Calculated properties

gas-phase dissociative electron attachment e⁻ + Mo(EtCp)(CO) → Mo(CO)⁻ + EtCp by ωB97M-V//ωB97X-D3(BJ) (remark: not checked against measurements; a ground state's spin is unsure; spin-contaminated) → thermodynamic threshold (T = 0 K) 3.27 eV
gas-phase dissociative electron attachment e⁻ + InCl(NMe3) → In(NMe3)⁻ + Cl by r2SCAN-D4//ωB97X-D3(BJ) (remark: not checked against measurements) → thermodynamic threshold (T = 0 K) 4.39 eV
electron-impact cracking of GeClI gas to GeCl⁺ + I + 2e⁻ by PBE0-D3(BJ)//ωB97X-D3(BJ) (remark: not checked against measurements) → thermodynamic threshold (T = 0 K) 10.25 eV
gas-phase ion-pair formation e⁻ + SiMe3(acac) → SiMe2(acac)⁺ + CH3⁻ + e⁻, acac: acetylacetonato by B2GP-PLYP-D3(BJ)//ωB97X-D3(BJ) (remark: not checked against measurements) → thermodynamic threshold (T = 0 K) 7.24 eV
electron-induced heterolytic cleavage GaH2Br → GaH2⁺ + Br⁻ in the gas phase by ωB97M-V//ωB97X-D3(BJ) (remark: not checked against measurements) → thermodynamic threshold (T = 0 K) 7.62 eV
dissociative (e,2e) reaction of gas-phase CoH2F leading to neutral CoH2 and the F⁺ ion by PBE0-D3(BJ)//ωB97X-D3(BJ) (remark: not checked against measurements; a ground state's spin is unsure; a species has a lower, rearranged form) → thermodynamic threshold (T = 0 K) 20.42 eV
gas-phase dissociative electron attachment e⁻ + Mo(cod)(CO)3 → Mo(cod)(CO)2⁻ + CO, cod: 1,5-cyclooctadiene by r2SCAN-D4//ωB97X-D3(BJ) (remark: not checked against measurements) → thermodynamic threshold (T = 0 K) 1.02 eV
electron-induced heterolytic cleavage BCl2I → BClI⁺ + Cl⁻ in the gas phase by ωB97M-V//ωB97X-D3(BJ) (remark: not checked against measurements) → thermodynamic threshold (T = 0 K) 8.45 eV
the gas-phase dissociative electron attachment e⁻ + InCl2(OPh) → InCl2⁻ + OPh by B2GP-PLYP-D3(BJ)//ωB97X-D3(BJ) (remark: not checked against measurements; spin-contaminated) → thermodynamic threshold (T = 0 K) -0.93 eV
the gas-phase dissociative ionization e⁻ + C2H3F → CHF=CH + H⁺ + 2 e⁻, parent molecule: fluoroethylene by CCSD(T)//ωB97X-D3(BJ) → thermodynamic threshold (T = 0 K) 18.50 eV
the gas-phase dissociative electron attachment e⁻ + Si(O)Me2 → Si(O)Me + CH3⁻ by B2GP-PLYP-D3(BJ)//ωB97X-D3(BJ) (remark: not checked against measurements) → thermodynamic threshold (T = 0 K) 3.59 eV
dissociative electron attachment to gas-phase As(OH)2 producing As(OH)⁻ and OH by B2GP-PLYP-D3(BJ)//ωB97X-D3(BJ) (remark: not checked against measurements) → thermodynamic threshold (T = 0 K) 2.78 eV
dissociative (e,2e) reaction of gas-phase CH2FCF3 leading to neutral CH2FCF2 and the F⁺ ion, parent molecule: 1,1,1,2-tetrafluoroethane by B2GP-PLYP-D3(BJ)//ωB97X-D3(BJ) (remark: this method's mean absolute error is over its lab check's limit) → thermodynamic threshold (T = 0 K) 22.63 eV
the gas-phase dissociative ionization e⁻ + GaMe3(C2H4) → GaMe2(C2H4) + CH3⁺ + 2 e⁻ by ωB97M-V//ωB97X-D3(BJ) (remark: not checked against measurements) → thermodynamic threshold (T = 0 K) 12.50 eV
gas-phase ion-pair formation e⁻ + SiEt2Cl → SiEt2⁺ + Cl⁻ + e⁻ by r2SCAN-D4//ωB97X-D3(BJ) (remark: not checked against measurements) → thermodynamic threshold (T = 0 K) 7.77 eV
gas-phase dissociative ionization e⁻ + PCl2(NEtMe) → PCl(NEtMe) + Cl⁺ + 2 e⁻ by CCSD(T)//ωB97X-D3(BJ) (remark: not checked against measurements) → thermodynamic threshold (T = 0 K) 16.38 eV
gas-phase dissociative electron attachment e⁻ + tBuCOOH → tBu⁻ + HOCO, parent molecule: pivalic acid by ωB97M-V//ωB97X-D3(BJ) (remark: not checked against measurements) → thermodynamic threshold (T = 0 K) 4.00 eV
dissociative electron attachment to gas-phase InF(NH2) producing InF⁻ and NH2 by PBE0-D3(BJ)//ωB97X-D3(BJ) (remark: not checked against measurements) → thermodynamic threshold (T = 0 K) 0.55 eV
dissociative attachment process e + CFBrI → I + CFBr⁻ in the gas phase by PBE0-D3(BJ)//ωB97X-D3(BJ) (remark: not checked against measurements) → thermodynamic threshold (T = 0 K) 0.16 eV
process e⁻ + Ir(CO)2(NO) → Ir(CO)2 + NO⁻ (dissociative attachment, gas phase) by r2SCAN-D4//ωB97X-D3(BJ) (remark: not checked against measurements) → thermodynamic threshold (T = 0 K) 2.30 eV
the gas-phase dissociative ionization e⁻ + Nb(O)Me3 → NbMe3⁺ + O + 2 e⁻ by B2GP-PLYP-D3(BJ)//ωB97X-D3(BJ) (remark: not checked against measurements) → thermodynamic threshold (T = 0 K) 14.62 eV
the gas-phase dissociative electron attachment e⁻ + CF2Br → CFBr + F⁻ by CCSD(T)//ωB97X-D3(BJ) (remark: not checked against measurements) → thermodynamic threshold (T = 0 K) 0.59 eV
dissociative attachment process e + BOBr → Br + BO⁻ in the gas phase by r2SCAN-D4//ωB97X-D3(BJ) (remark: not checked against measurements) → thermodynamic threshold (T = 0 K) 2.03 eV
gas-phase dissociative ionization e⁻ + Sb(iPr)Cl2 → SbCl2 + iPr⁺ + 2 e⁻ by ωB97M-V//ωB97X-D3(BJ) (remark: not checked against measurements) → thermodynamic threshold (T = 0 K) 9.52 eV
dissociative (e,2e) reaction of gas-phase Mo(O)H leading to neutral MoO and the H⁺ ion by ωB97M-V//ωB97X-D3(BJ) (remark: not checked against measurements) → thermodynamic threshold (T = 0 K) 16.45 eV
polar dissociation of an isolated HfCl2(OH)2 molecule to HfCl2(OH)⁺ and OH⁻ by electron impact by PBE0-D3(BJ)//ωB97X-D3(BJ) (remark: not checked against measurements) → thermodynamic threshold (T = 0 K) 11.33 eV
the gas-phase dissociative electron attachment e⁻ + AsH(tBu) → As(tBu) + H⁻ by ωB97M-V//ωB97X-D3(BJ) (remark: not checked against measurements) → thermodynamic threshold (T = 0 K) 2.17 eV
the gas-phase dissociative electron attachment e⁻ + SiCl2(NCO) → SiCl(NCO)⁻ + Cl by ωB97M-V//ωB97X-D3(BJ) (remark: not checked against measurements) → thermodynamic threshold (T = 0 K) 1.65 eV
process e⁻ + La(CF3)2 → La(CF3) + CF3⁻ (dissociative attachment, gas phase) by B2GP-PLYP-D3(BJ)//ωB97X-D3(BJ) (remark: not checked against measurements; the neutral has a lower form) → thermodynamic threshold (T = 0 K) 1.69 eV
gas-phase dissociative electron attachment e⁻ + n-C3F7 → C2F5⁻ + CF2, parent molecule: heptafluoropropyl radical by ωB97M-V//ωB97X-D3(BJ) (remark: not checked against measurements) → thermodynamic threshold (T = 0 K) 0.28 eV
dissociative electron attachment to gas-phase NbF5(AsH3) producing NbF5⁻ and AsH3 by ωB97M-V//ωB97X-D3(BJ) (remark: not checked against measurements) → thermodynamic threshold (T = 0 K) -1.60 eV
the gas-phase ion-pair formation e⁻ + Si(OH)4 → Si(OH)3⁺ + OH⁻ + e⁻ by r2SCAN-D4//ωB97X-D3(BJ) (remark: not checked against measurements) → thermodynamic threshold (T = 0 K) 10.84 eV